Computed values

r²SCAN gives MgAu2Zn (space group P63/mmc) a permittivity at 633 nm (ε1) of -12 and a permittivity at 633 nm (ε2) of 6.3.

r²SCAN+rVV10 gives Bi3Te2Se2 (space group C2/m) an energy of formation of -0.2 eV per atom.